First-principles data

Task: estimate the ensemble Monte Carlo (on r2SCAN's valleys corrected by HSE06) result for MgCd₂Se₂S (space group Cmc2₁, No. 36).
Answer: fall of the electrons' velocity between the field of its maximum and twice that field 31 %, maximum drift velocity of electrons 1.74 10⁷ cm/s, field at which electrons reach 90% of their maximum velocity 46 kV/cm, electron mobility along the field by Monte Carlo 420 cm²/(V s), field at the electrons' peak velocity 58 kV/cm and mean energy of electrons at 100 kV/cm 0.961 eV

Q: What does ensemble Monte Carlo (on r2SCAN's valleys corrected by HSE06) give for CuGaSnSe₄ (space group I-4, No. 82)?
A: The fall of the electrons' velocity between the field of its maximum and twice that field is 26 %, the maximum drift velocity of electrons is 1.19 10⁷ cm/s, the field at which electrons reach 90% of their maximum velocity is 14 kV/cm, the electron mobility along the field by Monte Carlo is 980 cm²/(V s), the field at the electrons' peak velocity is 20 kV/cm and the mean energy of electrons at 100 kV/cm is 0.400 eV.

Q: What does ensemble Monte Carlo (on r2SCAN's valleys corrected by HSE06) give for Mg₂ZnAs₂ (space group P3m1, No. 156) (remark: with couplings borrowed from higher states)?
A: The fall of the electrons' velocity between the field of its maximum and twice that field is 22 %, the maximum drift velocity of electrons is 1.05 10⁷ cm/s, the field at which electrons reach 90% of their maximum velocity is 51 kV/cm, the electron mobility along the field by Monte Carlo is 260 cm²/(V s), the field at the electrons' peak velocity is 75 kV/cm and the mean energy of electrons at 100 kV/cm is 0.312 eV.

Q: What does ensemble Monte Carlo (on r2SCAN's valleys corrected by HSE06) give for ZnCrO₄ (space group Cmcm, No. 63)?
A: The fall of the electrons' velocity between the field of its maximum and twice that field is 10 %, the maximum drift velocity of electrons is 0.58 10⁷ cm/s, the field at which electrons reach 90% of their maximum velocity is 960 kV/cm, the electron mobility along the field by Monte Carlo is 11 cm²/(V s), the mean energy of electrons at 300 kV/cm is 0.051 eV and the mean velocity of electrons over their first 50 nm at 300 kV/cm is 0.26 10⁷ cm/s.

Task: estimate the ensemble Monte Carlo (on r2SCAN's valleys corrected by HSE06) result for ordered Ga₀.₇₅Al₀.₂₅N (space group Pm, No. 6).
Answer: fall of the electrons' velocity between the field of its maximum and twice that field 34 %, maximum drift velocity of electrons 2.98 10⁷ cm/s, field at which electrons reach 90% of their maximum velocity 170 kV/cm, electron mobility along the field by Monte Carlo 1600 cm²/(V s), field at the electrons' peak velocity 240 kV/cm and mean energy of electrons at 300 kV/cm 0.867 eV

Task: estimate the ensemble Monte Carlo (on r2SCAN's valleys corrected by HSE06) result for stannite-type CuZn₂GaSe₄.
Answer: fall of the electrons' velocity between the field of its maximum and twice that field 29 %, maximum drift velocity of electrons 1.71 10⁷ cm/s, field at which electrons reach 90% of their maximum velocity 15 kV/cm, electron mobility along the field by Monte Carlo 1300 cm²/(V s), field at the electrons' peak velocity 19 kV/cm and mean energy of electrons at 100 kV/cm 0.762 eV

Task: estimate the ensemble Monte Carlo (on r2SCAN's valleys corrected by HSE06) result for AgBiOSe (space group P4/nmm).
Answer: fall of the electrons' velocity between the field of its maximum and twice that field 29 %, maximum drift velocity of electrons 1.46 10⁷ cm/s, field at which electrons reach 90% of their maximum velocity 65 kV/cm, electron mobility along the field by Monte Carlo 250 cm²/(V s), field at the electrons' peak velocity 88 kV/cm and mean energy of electrons at 100 kV/cm 0.346 eV

Q: What does ensemble Monte Carlo (on r2SCAN's valleys corrected by HSE06) give for ordered Cd₀.₅Zn₀.₅Te (space group I-42d, No. 122)?
A: The fall of the electrons' velocity between the field of its maximum and twice that field is 31 %, the maximum drift velocity of electrons is 1.46 10⁷ cm/s, the field at which electrons reach 90% of their maximum velocity is 10 kV/cm, the electron mobility along the field by Monte Carlo is 1400 cm²/(V s), the field at the electrons' peak velocity is 13 kV/cm and the mean energy of electrons at 100 kV/cm is 1.105 eV.